Simulation summary

Calculations on the transition state of the gas-phase protolysis Sc(Me-amd)Cp2 + CH3OH → Sc(CH3O)Cp2 + HMe-amd (singlet path; HMe-amd: N,N'-dimethylacetamidine, Me-amd: N,N'-dimethylacetamidinate) with ωB97X-D3(BJ) yield a magnitude of the imaginary frequency of 82 cm-1 and a total Hirshfeld charge on the first reactant's atoms of -0.08 e.
With rev-vdW-DF2, we obtain for the reaction TiCpCl3* → TiCpCl2* + Cl* on Al-terminated Al3Ti(110) precovered with 2.9 CH3CH(CH2)CH3 per nm² (surface cell area 1.4 nm²) (remark: the layer rearranges into a higher form than its reference, and a lower one may exist; the search may have missed a lower arrangement of the layer) a Ti-Cl distance in the transition state (breaking bond) of 3.18 Å, a magnitude of the transition state's imaginary frequency (rigid slab) of 69 cm-1 and a zero-point correction to the forward barrier of 0.02 eV.
With RPBE//r²SCAN+rVV10, we obtain for the reaction SnH2* → SnH* + H* (decomposition of an adsorbed fragment; the group's H moves to a surface Ge atom that is bonded to its site) bridging neighbouring atoms of two dimers in one row (Ge and Ge) on otherwise clean germanium (001)-(2×1) surface (2.56 nm² surface cell) (remark: r2SCAN+rVV10 missed its lab check on barriers; a state with two lone dangling bonds may have a lower, spin-polarized form; the surface rearranged as it relaxed) an activation barrier of 0.63 eV and a reverse barrier of 1.30 eV.
With RPBE//rev-vdW-DF2, we obtain for MoCl4* dissociation to MoCl3* + Cl* over Si-precovered, Si-terminated tetragonal MoSi2(112) (16.9 adatoms/nm²) (surface cell area 1.24 nm²) (remark: the layer has a lower arrangement that the search missed; the surface itself rearranges; counts from the reactant's rearranged layer; the barrier may be too low, as DFT didn't follow the whole path; the clean surface's value is doubtful) an energy of the transition state less that on the clean surface, both relative to the gas of 0.39 eV.
With RPBE//rev-vdW-DF2, we obtain for the loss of one O atom from adsorbed MoO2Cl2 to the Mo(110) surface, leaving MoOCl2* and O*, at a C2H5 precoverage of 3.6 per nm² (surface cell area 1.12 nm²) (remark: the layer rearranges into a higher form than its reference, and a lower one may exist; it may split as it lands; the top lies below the separated reactants or products) an activation barrier from the adsorbed reactant of -0.01 eV.
With r²SCAN+rVV10//rev-vdW-DF2, we obtain for the reaction Ir(EtCp)(cod)* + O* → Ir(cyclo[C(CHCH3)CHCHCHCH])(cod)* + OH* on Ir(211) precovered with 7.7 O per nm² (1.82 nm² cell, cod: 1,5-cyclooctadiene) (remark: the same calculation in rev-vdW-DF2 missed its lab check on clean surfaces' barriers) an activation barrier from the separately adsorbed reactants of 0.87 eV.
Calculations on an O atom (bonded to 1 In and 2 Ga; to 3 Ga without the defect; 1.45 Å from the defect) at an O vacancy (charge +2; the missing O was bonded to 1 In and 2 Ga; nearest metals In at 1.9 Å, Ga at 2.5 Å, Ga at 2.6 Å, Ga at 3.0 Å and Ga at 3.3 Å) in amorphous In-Ga-Zn-O (In:Ga:Zn = 2:3:1) with r²SCAN (remark: such values missed their lab check; a learned potential made the glass) yield a quadrupole coupling C_Q of ¹⁷O of 4.96 MHz and a field-gradient asymmetry η of 0.50.
Calculations on the etch step (*Si)SiCl3 + H2O(g) → *SiH + SiCl3(OH)(g) (H2O breaking the last Si-Si back bond; once the site has reacted with 2 Cl2) on Si(100)-(2×1), with one Cl on each dimer atom (1.18 nm² cell) with HSE06-D3(BJ)//r²SCAN+rVV10 with a ωB97M-V cluster correction (remark: r2SCAN+rVV10 missed its lab check on barriers; includes the strain of a crowded layer; the saddle covers only part of the step; the saddle may be that of another motion) yield an activation barrier (from the adsorbed state) of 0.65 eV, a transition-state energy (relative to the separated reactants) of 0.55 eV and an overall barrier (largest rise from any state to a later one, desorption included) of 0.65 eV.